Q: What does PBEsol on rescaled r²SCAN geometries give for a free-standing (001) slab, 1.78 nm thick, of titanium silicide TiSi$_2$ (Cmcm) (number of atomic layers N = 10) (remark: this method missed its lab check on elements' work functions)?
A: The workfunction ϕ is 4.50 eV.

Task: estimate the HSE06 result for interstitial W in α-Al2O3 (R-3c) (net spin 1 μB at charge +3 and 2 μB at charge +2, in a metastable form at charge +3) (remark: one charge is never the lowest (negative U); the same atoms are lower as another defect).
Answer: E(+3/+2) - E$_{VBM}$ 3.15 eV and E$_{CBM}$ - E(+3/+2) 4.97 eV

Task: estimate the RPBE//rev-vdW-DF2 result for the reaction HI* → H* + I* on Ir(111) precovered with 1.9 (MeCp) per nm² (1.61 nm² surface supercell) (remark: the saddle is mainly another motion than the bond's breaking; the reactant is unbound in this method, so this means little).
Answer: intrinsic activation energy of the surface step, from the adsorbed reactant 0.19 eV

Q: What does ωB97M-V/SMD//B3LYP-D4 give for intermediate 1 in the scission of the Si-Ge bond of SiGe (cluster model SiF$_3$-Ge(SiH$_3$)$_3$) by HF in an aqueous medium (3 further explicit waters, etchant at 1 mol/L, associative path; at this point: adduct)?
A: The bond order (Wiberg) of the Si–Ge linkage to the departing fragment is 0.86, the IAO partial charge of the central Si is 1.75 e and the leaving-germanium IAO charge is -0.39 e.

Q: What does r²SCAN+rVV10 give for one N2 molecule in amorphous Nb2O5 (at one cell's bottleneck, in a ring of 7 Nb and 7 O atoms, centred 1.93 Å from the nearest atom of the undisturbed glass, closest contact N to O 2.31 Å) (remark: a learned potential made the glass; bonds of the glass change)?
A: The hopping distance for the barrier crossing is 7.7 Å, the maximum net displacement of a glass atom in the jump over the barrier is 0.5 Å, the energy barrier for that single jump from its higher-energy side at coarser settings is 0.51 eV and the energy barrier for that single jump from its lower-energy side at coarser settings is 2.19 eV.

Q: What does r²SCAN ΔSCF on r²SCAN+rVV10 geometries give for a Co atom (bonded to 4 C, and to N and 2 Ta of the surface) of intact adsorbed CoCp2 on clean, distorted cubic TaN(100) surface (coverage 0.65 × 10¹⁴ cm⁻²) (remark: not checked against measurements; the thin slab distorts; the surface is metastable, as it has a lower form; partly dissociated, with a bond stretched by over 18%; the slab is probably too thin, so it may be 0.4 eV off; less sure for a transition metal in a compound)?
A: The core-level Co 2p3/2 binding-energy shift (relative to Co bonded to 7 C in gaseous CoCp(CO)2, after adding the adsorbate-free surface's work function) is -5.21 eV, the initial-state part of the Co 2p3/2 shift (relative to Co bonded to 7 C in gaseous CoCp(CO)2, after adding the adsorbate-free surface's work function) is -2.04 eV and the final-state (screening) part of the Co 2p3/2 shift (relative to Co bonded to 7 C in gaseous CoCp(CO)2, after adding the adsorbate-free surface's work function) is -3.17 eV.

Task: estimate the r²SCAN result for a S-for-O substitution in monoclinic Ga$_2$O$_3$ (charge +2, at a 3-fold site of O, C1 symmetry, atom: the defect's S, with 1 O and 3 Ga as neighbours).
Answer: largest principal self-force constant with all other atoms frozen 24.3 eV/Å², on-site force constant along the intermediate principal axis (all other atoms fixed) 20.1 eV/Å² and lowest eigenvalue of the single-atom Hessian (all other atoms frozen) 10.4 eV/Å²

Task: estimate the RPBE//rev-vdW-DF2 result for the reaction Rh(PF3)* → Rh* + PF3* on Al/Rh-terminated RhAl(110) precovered with 11.9 Al per nm² (1.01 nm² surface supercell).
Answer: intrinsic activation energy of the surface step, from the adsorbed reactant 0.62 eV, activation energy of the reverse reaction from the separately adsorbed products 0.12 eV and transition-state energy relative to that on the clean surface, both referenced to the gas phase -2.61 eV

Q: What does r²SCAN give for a Li-for-Ga substitution adjacent to H at an interstitial site in wurtzite GaN (charge -1, atom: N with 1 H at 1.01 Å and 3 Ga at 1.95 Å, 1.0 Å from the defect)?
A: The net Bader charge on N in the ground state is -1.49 e and the shift in the QTAIM atomic charge of N from its value in the defect-free crystal is 0.12 e.

Task: estimate the PBEsol (partly with r²SCAN force constants) + T-matrix result for Zr on Si's site in zinc-blende GeSi (F-43m) (ordered model, neutral, Zr relaxed off the site) (remark: not checked against measurements; from a small supercell, whose images affect the defect strongly; the real, disordered material conducts heat much less well).
Answer: lowest-lying phonon scattering resonance frequency, phase-shift derived, sharp or broad 2.0 THz

Task: estimate the PBEsol on HSE06 geometries result for a Tc-for-Ga substitution in zinc-blende GaP (charge -1, spin 1/2, about C3v symmetry, nucleus: P with 4 Ga at 2.35 to 2.37 Å, 6.02 Å from the atom with the most spin, mean of 3 alike).
Answer: spin density integrated over the atom's Voronoi cell 0.021 electrons

Q: What does HSE06-D3//r²SCAN+rVV10 give for InMe3 adsorbed on bare anatase TiO2(001) (coverage 0.78 per nm², reacted: split into InCH3 (on O) and 2 × CH3 (on Ti), 2 In-C bonds opened) (remark: not checked against measurements; the real surface's reconstruction is left out; the surface is metastable, as it has a lower form; other products may be lower)?
A: The reactive adsorption energy from the gas (negative if exothermic) is -2.85 eV.

Task: estimate the G0W0@ωB97X-D3(BJ)//ωB97X-D3(BJ) result for gaseous WCl5(py) (name: pentachloro(pyridine)tungsten) (remark: not checked against measurements).
Answer: binding energy of occupied level 19, counted from the highest, with levels of like energy grouped 17.2 eV, binding energy of occupied level 20, counted from the highest, with levels of like energy grouped 17.4 eV, binding energy of occupied level 21, counted from the highest, with levels of like energy grouped 18.9 eV, binding energy of occupied level 22, counted from the highest, with levels of like energy grouped 21.7 eV, binding energy of occupied level 23, counted from the highest, with levels of like energy grouped 24.1 eV and binding energy of occupied level 24, counted from the highest, with levels of like energy grouped 24.5 eV

Q: What does RPBE on r²SCAN geometries give for the aluminum recoil atom in aluminum arsenide AlAs (F$\bar{4}$3m) (PKA bonded to 4 As, 144-atom supercell, T = 0 K, recoil about 3° off [100] and 53° from the direction to a bonded neighbor, impact parameter 1.8 Å with the As atom 4.3 Å ahead, single trajectory at a PKA energy of 24.8 eV) (remark: not checked against measurements)?
A: The excess energy of the relaxed damaged cell over the undamaged cell is 5.62 eV.

Task: estimate the r²SCAN on HSE06 geometries result for a Be-for-Al substitution adjacent to a Ti-for-Al substitution in wurtzite AlN (charge +1, spin 1/2, about Cs symmetry, nucleus: N with 4 Al at 1.89 to 1.90 Å, 2.89 Å from the atom with the most spin, mean of 2 alike) (remark: in a test radical the isotropic part was over 25% off the all-electron value).
Answer: ¹⁴N isotropic hyperfine coupling constant 4.41 MHz and dipolar hyperfine coupling T of ¹⁴N (A∥ = A$_{iso}$ + 2T) 2.78 MHz

Task: estimate the r²SCAN+rVV10//rev-vdW-DF2 result for the decomposition of surface-bound SiH$_2$I$_2$ to surface-bound SiHI$_2$ and H on Si-terminated PtSi(011) (b < a < c) bearing an F precoverage of 10.1 per nm² (1.58 nm² surface supercell) (remark: the same calculation in rev-vdW-DF2 missed its lab check on clean surfaces' barriers; the layer has a lower arrangement that the search missed; the surface itself rearranges; counts from the reactant's rearranged layer; the top may be too high, as its layer is in a higher form than the reactant's; may include a further rebuilding of the surface; any barrier to entering the layer is left out).
Answer: apparent activation barrier, referenced to the gas-phase reactant -0.25 eV

Q: What does optB88-vdW//rev-vdW-DF2 give for HfCp2Cl adsorbed on Si-terminated HfSi(210) (axes b < c < a) (remark: the same calculation in rev-vdW-DF2 missed its lab check)?
A: The ΔE$_{form}$ (ref. Hf(s), CH$_4$(g), HCl(g), H$_2$(g)) is 6.42 eV.

Q: What does PBE0-D3(BJ)/SMD//B3LYP-D4 give for the aqueous H$_2$O$_2$ etch step on an oxidized Zr nitride surface (cluster ZrF$_3$-NHZr(OH)$_3$, Zr-N bond broken, O-O bond kept) (3 additional explicit H₂O, etchant at 1 mol L⁻¹, path starting with binding of the new group at the metal center) (remark: this method missed its lab check; the metal has fewer neighbors than in many solids, so may react far more easily than its film; the metal may hold too few waters; ωB97M-V's barriers on metals are below measured ones; forms with a further bridge, which can be much lower, were left out)?
A: The Gibbs free energy barrier at 25 °C (largest rise from the reactants or any preceding minimum) is 58.0 kJ/mol and the log10 of the reaction rate per bond in 1/s from the Eyring equation at 25 °C with 1 M etchant is 2.6.

Task: estimate the RPBE//r²SCAN+rVV10 result for the reaction AsH2* → AsH* + H* (decomposition of an adsorbed fragment; the group's H moves to a surface Ge atom that is bonded to its site, and its As atom bonds to a surface Ge atom that is bonded to its site) at neighbouring atoms of two dimers in one row (Ge-AsH2 and Ge-H) on otherwise clean Ge(001)-2×1 (2.56 nm² cell) (remark: not checked against measurements).
Answer: reaction energy -0.04 eV and E$_{rxn}$ to the product, at the best site located -0.37 eV

Task: estimate the HSE06 result for Mg on Hf's site next to Si on Hf's site in HfO2 (Pca21) (charge -3, spin 1/2, about C1 symmetry, nucleus: Hf with 7 O at 2.08 to 2.21 Å, 3.3 Å from the atom with the most spin) (remark: the electron may be partly the host's own).
Answer: spin density integrated over the atom's Voronoi cell 0.005 electrons and d-orbital spin population in the atom's PAW sphere 0.004 electrons

Q: What does rev-vdW-DF2 give for SiI$_2$OCH(CH$_2$N(CH$_3$)$_2$)(CH$_3$) adsorbed on Ni/Si-terminated NiSi(010) (axes b < a < c) (remark: the surface itself rearranges)?
A: The nearest surface Si distance from adsorbate N is 2.11 Å, the shortest bond between an Si atom of the adsorbate and an Si atom of the surface is 2.33 Å, the nearest surface Ni distance from adsorbate I is 2.83 Å, the longest carbon-carbon bond length in the adsorbate is 1.53 Å, the r$_{max}$(C–N), adsorbate-internal bonds is 1.51 Å and the internal C-O bond length of the adsorbate is 1.44 Å.

Q: What does PBEsol at r²SCAN's lattice give for B on Mg's site next to Ti on Mg's site in MgO (Fm-3m) (charge -1, Cs symmetry)?
A: The length of the defect's B-O bond is 1.394 Å.

Q: What does rev-vdW-DF2//r²SCAN+rVV10 give for the reaction SiH2(g) → SiH2* (addition to dangling bonds; the Si atom bridges the two sites) at two bonded surface atoms (bare C and bare C) on otherwise H-covered diamond(110) (1.07 nm² cell) (remark: not checked against measurements; a structure isn't fully relaxed; one of the step's bonds has already formed)?
A: The binding energy before reaction (negative if bound) is -2.01 eV.

Q: What does HSE06 (relaxed in HSE06) give for a single water molecule incorporated molecularly or as two hydroxyl groups in amorphous indium gallium zinc oxide (In:Ga:Zn = 1:1:4) (mean over void-neighbouring sites, Fermi level at the conduction band minimum, with gaseous water as reference) (remark: a learned potential made the glass; not checked against measurements, and a related check on crystals missed; without dispersion)?
A: The ΔE$_f$, charge 0, non-dissociated molecule is -0.40 eV.